Calculated properties

At the PBE+U level, Mg2VO4 (I41/amd) shows a highest spin magnetic moment among all atomic sites of 0.990 μ_B.